Simulation summary

Li$_2$CaMgBr$_4$Cl$_2$ (P1) was studied in DFT-PBEsol, where its ε$_s$ equals 9. Within DFT (r2SCAN), ordered Ga$_{0.5}$Al$_{0.5}$P (R3m) (at 6 GPa) is found to have a (V − V$_0$)/V$_0$ of -5.739 %. Within DFT-PBEsol, Sr$_2$ScNbO$_6$ (C2/m) (+2.4% shear strain between [001] and [010]) (remark: without LO-TO splitting) is found to have a highest-frequency Γ mode without LO–TO splitting of 806 cm^-1. Within hybrid DFT (HSE06), TaNb$_2$CN$_2$ (Amm2) is found to have a theoretical band-gap energy of 0.0 eV. BaCaAg2As2 (P-3m1) (-1% biaxial strain in the (11-20) plane) was studied in PET-MAD-S 1.6 (machine-learned potential) (remark: without LO-TO splitting), where its highest-frequency Γ mode without LO–TO splitting equals 199 cm^-1. ZnS$_2$C$_2$O$_6$F$_6$ (R$\bar{3}$) was studied in r²SCAN+D4 (remark: doubtful: it includes the strain energy of another functional's geometry), where its E$_f$ equals -1.6 eV/atom. Within PBEsol+D3, Ba$_3$Sb$_2$O$_8$ (R$\bar{3}$m) (+1.2% biaxial strain in the (0001) plane) is found to have an average volume per atom of 17 Å^3/atom. Within PET-OMat-S (machine-learned potential), CoPdAg$_2$In (P3m1) is found to have a bulk modulus K of 88 GPa.